r2SCAN run on orthorhombic In5 Pt3 Sr2 in Cmc21, orthorhombic finished: K_0 = 77 GPa
r2SCAN run on rhombohedral As2 Ca1 Cu4 in R-3m, rhombohedral finished: Cu 3d PDOS per atom integrated over occupied states = 9.8, copper 3d band centre (filled states only, Fermi level at zero) = -3.22 eV, As 4s PDOS per atom integrated over occupied states = 1.7, arsenic 4s band centre (filled states only, Fermi level at zero) = -11.74 eV, As 4p PDOS per atom integrated over occupied states = 4.5, arsenic 4p band centre (filled states only, Fermi level at zero) = -3.81 eV
r2SCAN run on orthorhombic Co3 Pt3 Ti2 in Pmmm, orthorhombic finished: d(log moment)/d(log volume) = 1.84, modulus of hydrostatic compression = 214 GPa
r2SCAN run on rhombohedral Au2 Ca3 Pd7 in R-3m, rhombohedral finished: average QTAIM atomic volume of Ca = 13.7 Å³, average QTAIM atomic volume of Pd = 20.3 Å³, average QTAIM atomic volume of Au = 21.3 Å³
r2SCAN run on tetragonal Ga1 Mg2 Ru2 in P4/mbm, tetragonal finished: magnitude of the Ru quadrupole coupling constant = 83.6 MHz, highest ν_NQR(Ru) = 23.4 MHz, main component V_zz of the EFG tensor at Ga = 16.4 ×10²¹ V/m², asymmetry parameter of the electric field gradient at Ga = 0.00, magnitude of the Ga quadrupole coupling constant = 67.9 MHz, highest ν_NQR(Ga) = 34.0 MHz
r2SCAN run on β-lithium metatitanate in C2/c, monoclinic finished: average QTAIM atomic volume of Li = 2.9 Å³, average QTAIM atomic volume of Ti = 6.7 Å³, average QTAIM atomic volume of O = 13.4 Å³
r2SCAN run on hexagonal Mg2 Ti1 Zn6 in P6/mmm, hexagonal finished: Ti 3d PDOS per atom integrated over occupied states = 3.3, titanium 3d band centre (filled states only, Fermi level at zero) = -1.46 eV, Zn 3d PDOS per atom integrated over occupied states = 10, zinc 3d band centre (filled states only, Fermi level at zero) = -7.68 eV
r2SCAN shifted to the HSE06 gap run on Ni2In-type calcium fluoride finished: absorption threshold for vertical transitions at α = 1 μm⁻¹ = 8.87 eV, computed absorption edge offset above E_g = 0.55 eV, absorption threshold for vertical transitions at α = 10 μm⁻¹ = 9.60 eV, coefficient of direct absorption for 589 nm light = 0.00 per μm, ideal solar conversion efficiency of a 0.5 micron thick PV cell without phonon-assisted absorption = 0.0 %
HSE06 run on tetragonal Fe1 O1 S1 Sn1 in P4/nmm, tetragonal finished: computed smallest direct band-gap energy E_g,dir = 1.12 eV
r2SCAN run on tetragonal Ce1 Cu2 Ge2 in I4/mmm, tetragonal finished: main component V_zz of the EFG tensor at Cu = -1.27 ×10²¹ V/m², asymmetry parameter of the electric field gradient at Cu = 0.00, magnitude of the Cu quadrupole coupling constant = 6.73 MHz, highest ν_NQR(Cu) = 3.37 MHz, main component V_zz of the EFG tensor at Ge = 7.65 ×10²¹ V/m², asymmetry parameter of the electric field gradient at Ge = 0.00
r2SCAN run on hexagonal Hf2 Nb3 Ru1 in P63/mmc, hexagonal (remark: metallic, and in good metals electrons carry most of the heat) finished: ratio of bulk modulus to shear modulus = 2.65, longitudinal elastic wave velocity (v_l) = 4.91 km s⁻¹, shear wave velocity = 2.46 km s⁻¹, Debye velocity = 2.76 km s⁻¹, Debye characteristic temperature = 308 K, minimum lattice thermal conductivity = 0.77 W/(m K)
r2SCAN run on tetragonal Ge1 V1 Y1 in P4/nmm, tetragonal finished: average QTAIM atomic volume of Y = 17.4 Å³, average QTAIM atomic volume of V = 13.6 Å³, average QTAIM atomic volume of Ge = 27.4 Å³
r2SCAN+rVV10 run on trigonal C6 Fe1 N6 Sn2 in P-3, trigonal finished: average Fe Bader charge = 1.06 e, average Sn Bader charge = 1.47 e, average C Bader charge = 0.89 e, average N Bader charge = -1.56 e
r2SCAN run on hexagonal Ce2 F1 H1 Te2 in P-6m2, hexagonal finished: opposite-spin valence band edge below the VBM = 1.04 eV, absolute difference between majority- and minority-spin CBM energies = 0.34 eV
HSE06 run on trigonal Ca2 Ge2 K2 O7 in P-31m, trigonal finished: computed smallest direct band-gap energy E_g,dir = 5.69 eV, computed E_g^SOC = 5.62 eV
r2SCAN run on orthorhombic Ga2 In9 Sr3 in Immm, orthorhombic finished: C_abs/V of a small sphere in water (400–700 nm) = 12 μm²/μm³, C_abs/V of a small sphere in water (700–1350 nm) = 3.7 μm²/μm³
r2SCAN+U shifted to the HSE06 gap run on triclinic F6 Nb1 V1 in P-1, triclinic finished: computed absorption edge offset above E_g = 0.06 eV, absorption threshold for vertical transitions at α = 10 μm⁻¹ = 1.96 eV, coefficient of direct absorption for 589 nm light = 3.4 per μm, ideal solar conversion efficiency of a 0.5 micron thick PV cell without phonon-assisted absorption = 20.3 %
r2SCAN run on orthorhombic Pd5 Sb1 in Cmmm, orthorhombic finished: distance between the nearest palladium and antimony atoms = 2.75 Å, minimum Pd–Pd interatomic distance = 2.76 Å
r2SCAN run on trigonal As2 C2 Ta1 V3 in P3m1, trigonal finished: arsenic 4s band centre (filled states only, Fermi level at zero) = -12.07 eV, As 4p PDOS per atom integrated over occupied states = 3.6, arsenic 4p band centre (filled states only, Fermi level at zero) = -4.27 eV
r2SCAN run on Zr12RhIn3 in P4/mmm finished: Zr 4d PDOS per atom integrated over occupied states = 3.1, zirconium 4d band centre (filled states only, Fermi level at zero) = -1.48 eV, Rh 4d PDOS per atom integrated over occupied states = 8.2, rhodium 4d band centre (filled states only, Fermi level at zero) = -2.73 eV, In 5s PDOS per atom integrated over occupied states = 1.1, indium 5s band centre (filled states only, Fermi level at zero) = -6.24 eV
r2SCAN run on rhombohedral Al3 Hf2 W1 in R-3m, rhombohedral finished: total DOS at the Fermi energy calculated with SOC = 0.57 per eV per atom, cohesive energy E_c including the spin-orbit interaction = 5.47 eV per atom
r2SCAN run on tetragonal As1 O4 Ru1 in I41md, tetragonal finished: d(log moment)/d(log volume) = 0.62, modulus of hydrostatic compression = 224 GPa
r2SCAN run on Mg5Zn2Sn in I4/mcm finished: main component V_zz of the EFG tensor at Zn = -1.63 ×10²¹ V/m², asymmetry parameter of the electric field gradient at Zn = 0.45, magnitude of the Zn quadrupole coupling constant = 4.82 MHz, highest ν_NQR(Zn) = 1.40 MHz, main component V_zz of the EFG tensor at Sn = 6.11 ×10²¹ V/m², asymmetry parameter of the electric field gradient at Sn = 0.00
r2SCAN run on Nb6W5Fe in Immm finished: density of states at the Fermi energy = 0.53 per eV per atom